Computed values

Formula	Symmetry	Theory	Calculated smallest valence-to-conduction band separation at the same k-point [eV]	Theoretical density [g/cm^3]
In2Ge3Sb2	Pm	HSE06+D3	0.10	5.71